DFT results

Calculations on ordered TlGaS1.5Te0.5 in No. 156 with TM yield a theoretical band gap of 0.30 eV. Calculations on TiCu2Al3 in P4/mmm with PET-OMat-S (machine-learned potential) yield a lowest q = 0 optical phonon frequency ν_opt (minus sign if imaginary) of 110.2 1/cm. With HLE17, we obtain for Al6P3As2Sb in No. 156 an electron effective mass m* of 0.27 m_0. With HISS, we obtain for Nb3MoRu2 in No. 65 a theoretical band gap of 0.00 eV. With DFT-r2SCAN, we obtain for ZnHg3Te4 in R3m an average volume per atom of 33.7 Å³/atom. Calculations on Be3N2 in P63/mmc with DFT-HSE06 (remark: without LO-TO splitting) yield a highest-frequency Γ mode without LO–TO splitting of 1135 1/cm. With DFT-PBEsol, we obtain for NbMo5 in No. 65 a ΘD (elastic) of 447.8 K. With PET-OMat-S (machine-learned potential), we obtain for Fe2Mn2Al in No. 166 a second-order elastic constant C44 of 68.27 GPa, an isotropic Poisson ratio (VRH) of 0.281, a longitudinal sound velocity vl (polycrystalline) of 5.996 km/s, a polycrystalline transverse sound velocity of 3.307 km/s and a ΘD (elastic) of 483.2 K.